* Ba2PCl (R-3m): a thermal average over PBEsol's bands (fitted to HSE06's) electron conductivity effective mass 0.50 m0
* K2AgP (Cmcm): a thermal average over PBEsol's bands (fitted to HSE06's) electron conductivity effective mass 0.40 m0